Calculated properties

Ni6CuGa3 [P21/m] was studied in DFT-r2SCAN, where its nearest neighbours (Ni–Ga) equals 2.41 Å, its nearest neighbours (Ni–Cu) equals 2.46 Å and its nearest neighbours (Ni–Ni) equals 2.46 Å.
RbK2ScV2O8 [P-3m1] was studied in DFT-r2SCAN, where its nearest neighbours (V–O) equals 1.65 Å, its nearest neighbours (Sc–O) equals 2.11 Å, its nearest neighbours (K–O) equals 2.62 Å and its nearest neighbours (Rb–O) equals 3.05 Å.
Within r²SCAN+rVV10, RbAg2Br3 [Cmcm] is found to have a nearest neighbours (Ag–Br) of 2.65 Å and a nearest neighbours (Rb–Br) of 3.56 Å.
Within DFT-r2SCAN, Bi8Ti4O21 [C2] is found to have a nearest neighbours (Ti–O) of 1.76 Å and a nearest neighbours (Bi–O) of 2.03 Å.
Sr2Ir2In3Sn [Cm] was studied in DFT-r2SCAN, where its nearest neighbours (Ir–Sn) equals 2.73 Å, its nearest neighbours (Ir–In) equals 2.76 Å and its nearest neighbours (Sr–Ir) equals 3.08 Å.
TlCu2GaS4 [I-42m] was studied in DFT-r2SCAN, where its nearest neighbours (Cu–S) equals 2.30 Å, its nearest neighbours (Ga–S) equals 2.30 Å and its nearest neighbours (Tl–S) equals 2.58 Å.
Sr2PtTeO6 [C2/m] was studied in DFT-r2SCAN, where its nearest neighbours (Te–O) equals 1.90 Å, its nearest neighbours (Pt–O) equals 2.02 Å and its nearest neighbours (Sr–O) equals 2.46 Å.
Within DFT-r2SCAN, La2NiPdSb2 [P-6m2] is found to have a nearest neighbours (Ni–Sb) of 2.62 Å, a nearest neighbours (Pd–Sb) of 2.62 Å and a nearest neighbours (La–Ni) of 3.34 Å.
Within r²SCAN+rVV10, Ca4BiS2 [Cmcm] is found to have a nearest neighbours (Ca–S) of 2.75 Å and a nearest neighbours (Ca–Bi) of 3.16 Å.
Within r²SCAN+U+rVV10, Sr2FeO3I [P4/nmm] is found to have a nearest neighbours (Fe–O) of 1.89 Å, a nearest neighbours (Sr–O) of 2.43 Å and a nearest neighbours (Sr–I) of 3.30 Å.
Within r²SCAN+U+rVV10, CsRbFe2Br8 [P-1] is found to have a nearest neighbours (Fe–Br) of 2.35 Å, a nearest neighbours (Rb–Br) of 3.39 Å and a nearest neighbours (Cs–Br) of 3.55 Å.
La3MnPd12 [P4/mmm] was studied in DFT-r2SCAN, where its nearest neighbours (Mn–Pd) equals 2.74 Å, its nearest neighbours (Pd–Pd) equals 2.74 Å and its nearest neighbours (La–Pd) equals 2.95 Å.
Rh6B2P [C2/m] was studied in DFT-r2SCAN, where its nearest neighbours (Rh–B) equals 2.09 Å and its nearest neighbours (Rh–P) equals 2.26 Å.
VPd4Pt3 [Pmmn] was studied in DFT-r2SCAN, where its nearest neighbours (V–Pt) equals 2.67 Å, its nearest neighbours (Pt–Pt) equals 2.68 Å, its nearest neighbours (Pd–Pt) equals 2.70 Å and its nearest neighbours (Pd–Pd) equals 2.75 Å.
Within DFT-r2SCAN, Mg2Ni3Al [R-3m] is found to have a nearest neighbours (Ni–Al) of 2.38 Å and a nearest neighbours (Mg–Ni) of 2.79 Å.
Ti9W4Co [P63/mmc] was studied in DFT-r2SCAN, where its nearest neighbours (Ti–Co) equals 2.40 Å, its nearest neighbours (W–W) equals 2.62 Å and its nearest neighbours (Ti–W) equals 2.68 Å.
YAu4Al3 [P4/mmm] was studied in DFT-r2SCAN, where its nearest neighbours (Al–Al) equals 2.52 Å, its nearest neighbours (Au–Al) equals 2.54 Å and its nearest neighbours (Y–Al) equals 3.34 Å.
CoRhSb2 [Pmma] was studied in DFT-r2SCAN, where its nearest neighbours (Co–Sb) equals 2.58 Å and its nearest neighbours (Rh–Sb) equals 2.67 Å.
C14H14CoO7 [C2/c] was studied in r²SCAN+rVV10, where its nearest neighbours (H–O) equals 0.99 Å, its nearest neighbours (H–C) equals 1.08 Å, its nearest neighbours (C–O) equals 1.27 Å, its nearest neighbours (C–C) equals 1.38 Å and its nearest neighbours (Co–O) equals 1.99 Å.
Fe2Cl13 [P-1] was studied in r²SCAN+U+rVV10, where its nearest neighbours (Cl–Cl) equals 1.99 Å and its nearest neighbours (Fe–Cl) equals 2.14 Å.
Within DFT-r2SCAN, YPd15In4 [P4/mmm] is found to have a nearest neighbours (Pd–In) of 2.81 Å, a nearest neighbours (Pd–Pd) of 2.81 Å and a nearest neighbours (Y–Pd) of 2.84 Å.
CaMg2BiP [P3m1] was studied in r²SCAN+rVV10, where its nearest neighbours (Mg–P) equals 2.60 Å, its nearest neighbours (Mg–Bi) equals 2.81 Å and its nearest neighbours (Ca–P) equals 3.10 Å.
Within DFT-r2SCAN, Tl2CrZr2S6 [C2/m] is found to have a nearest neighbours (Cr–S) of 2.47 Å, a nearest neighbours (Zr–S) of 2.56 Å and a nearest neighbours (Tl–S) of 3.18 Å.
Within DFT-r2SCAN, NaSr3Gd(PO4)3F [P-3] is found to have a nearest neighbours (P–O) of 1.53 Å, a nearest neighbours (Gd–O) of 2.40 Å, a nearest neighbours (Sr–F) of 2.41 Å and a nearest neighbours (Na–O) of 2.43 Å.